DFT results

Task: estimate the r2SCAN meta-GGA result for hexagonal NaBeP (space group P6_3/mmc, #194).
Answer: crystallographic density D_x 2.04 g/cm³, energy relative to competing phases -111 meV/atom and cohesive energy (E_coh) 3.34 eV/atom

Q: What does r²SCAN+rVV10 give for tetragonal LaRuOsGe2 (space group I-4m2, #119)?
A: The crystallographic density D_x is 10.25 g/cm³, the energy relative to competing phases is 9 meV/atom, the cohesive energy (E_coh) is 6.13 eV/atom and the electronic DOS g(E_F) is 0.42 per eV per atom.

Q: What does r2SCAN meta-GGA give for orthorhombic LaScO3 (space group Pnma)?
A: The crystallographic density D_x is 5.78 g/cm³, the energy relative to competing phases is -63 meV/atom and the cohesive energy (E_coh) is 7.13 eV/atom.
Experiment gives it a density of 5.786 g/cm³ (perovskite, from unit-cell volume).

Q: What does r2SCAN meta-GGA give for orthorhombic Na4SbH (space group Cmc2_1, #36)?
A: The crystallographic density D_x is 2.58 g/cm³, the energy relative to competing phases is 22 meV/atom and the cohesive energy (E_coh) is 1.99 eV/atom.

Q: What does r2SCAN meta-GGA give for SrPbS2 (space group R-3m)?
A: The crystallographic density D_x is 5.46 g/cm³ and the energy relative to competing phases is 24 meV/atom.

Task: estimate the r2SCAN meta-GGA result for rhombohedral La2Hg2Cd12Zn3 (space group R-3m, #166).
Answer: crystallographic density D_x 9.00 g/cm³, energy relative to competing phases 37 meV/atom, cohesive energy (E_coh) 1.59 eV/atom and electronic DOS g(E_F) 0.27 per eV per atom

Task: estimate the r²SCAN+rVV10 result for Tl2SnI4 (space group Pbam).
Answer: crystallographic density D_x 5.91 g/cm³, energy relative to competing phases 20 meV/atom and cohesive energy (E_coh) 2.63 eV/atom

Task: estimate the r²SCAN+rVV10 result for BiCl3 (space group Pnma).
Answer: crystallographic density D_x 5.04 g/cm³ and cohesive energy (E_coh) 2.84 eV/atom
When BiCl3 (Pna21) is measured, the density is 4.75 g/cm³ (given as specific gravity). When BiCl3 (phase not stated) is measured, the cohesive energy is 2.47 eV per atom (heats of formation).

Q: What does r2SCAN meta-GGA give for double perovskite Ba2ScNbO6?
A: The crystallographic density D_x is 6.04 g/cm³, the energy relative to competing phases is -88 meV/atom and the cohesive energy (E_coh) is 6.58 eV/atom.

Task: estimate the r²SCAN+rVV10 result for orthorhombic Cs2GeI4 (space group Fmm2, #42).
Answer: crystallographic density D_x 4.34 g/cm³, energy relative to competing phases 14 meV/atom and cohesive energy (E_coh) 2.80 eV/atom

Task: estimate the GGA-PBEsol result for LiMoCrAl5 (space group P4/mmm).
Answer: crystallographic density D_x 4.29 g/cm³ and electronic DOS g(E_F) 0.18 per eV per atom

Q: What does r2SCAN meta-GGA give for SrThNb2O8 (space group C2)?
A: The crystallographic density D_x is 6.40 g/cm³, the energy relative to competing phases is 19 meV/atom and the cohesive energy (E_coh) is 6.99 eV/atom.

Q: What does r2SCAN meta-GGA give for Ni3CdZn2 (space group P4/mmm)?
A: The crystallographic density D_x is 9.22 g/cm³, the energy relative to competing phases is 35 meV/atom, the cohesive energy (E_coh) is 3.14 eV/atom and the electronic DOS g(E_F) is 0.33 per eV per atom.

Task: estimate the r2SCAN meta-GGA result for skutterudite Rh2Ge3S3.
Answer: crystallographic density D_x 6.00 g/cm³, energy relative to competing phases -84 meV/atom and cohesive energy (E_coh) 4.54 eV/atom
Experimentally, RhGe1.5S1.5 (alloy, skutterudite-type) has a density of 6.09 g/cm³ (298 K, X-ray diffraction).

Q: What does r2SCAN meta-GGA give for CsIClF (space group Cm)?
A: The crystallographic density D_x is 3.88 g/cm³ and the cohesive energy (E_coh) is 2.67 eV/atom.

Q: What does r²SCAN+rVV10 give for trigonal Ag6O (space group P-3m1, #164)?
A: The crystallographic density D_x is 10.09 g/cm³, the energy relative to competing phases is 75 meV/atom, the cohesive energy (E_coh) is 3.13 eV/atom and the electronic DOS g(E_F) is 0.37 per eV per atom.

Task: estimate the r2SCAN meta-GGA result for monoclinic AgCrGeS4 (space group Pm, #6).
Answer: crystallographic density D_x 4.20 g/cm³, energy relative to competing phases 59 meV/atom and cohesive energy (E_coh) 3.69 eV/atom

Q: What does r2SCAN meta-GGA give for triclinic CaTeF6 (space group P1, #1)?
A: The crystallographic density D_x is 3.91 g/cm³, the energy relative to competing phases is 31 meV/atom and the cohesive energy (E_coh) is 4.16 eV/atom.

Q: What does r²SCAN+rVV10 give for tetragonal LiBa2AgO4 (space group I4/mmm, #139)?
A: The crystallographic density D_x is 5.96 g/cm³, the energy relative to competing phases is 30 meV/atom and the cohesive energy (E_coh) is 4.54 eV/atom.

Task: estimate the r2SCAN meta-GGA result for hexagonal TcRu2 (space group P6_3/mmc, #194).
Answer: crystallographic density D_x 12.11 g/cm³, energy relative to competing phases 17 meV/atom, cohesive energy (E_coh) 6.34 eV/atom and electronic DOS g(E_F) 0.76 per eV per atom

Task: estimate the r2SCAN meta-GGA result for hexagonal Ca7Ni2Si (space group P-6m2, #187).
Answer: crystallographic density D_x 2.15 g/cm³ and cohesive energy (E_coh) 3.08 eV/atom

Q: What does r2SCAN meta-GGA give for cubic Ca3Ir4Ga4 (space group I-43m, #217)?
A: The crystallographic density D_x is 8.77 g/cm³, the energy relative to competing phases is 3 meV/atom, the cohesive energy (E_coh) is 4.86 eV/atom and the electronic DOS g(E_F) is 0.39 per eV per atom.

Q: What does r2SCAN meta-GGA give for orthorhombic ScRuSb (space group Pnma, #62)?
A: The crystallographic density D_x is 7.74 g/cm³, the cohesive energy (E_coh) is 5.05 eV/atom and the electronic DOS g(E_F) is 0.207 per eV per atom.

Task: estimate the r²SCAN+rVV10 result for triclinic RaSnS2 (space group P-1, #2).
Answer: crystallographic density D_x 5.66 g/cm³ and cohesive energy (E_coh) 4.27 eV/atom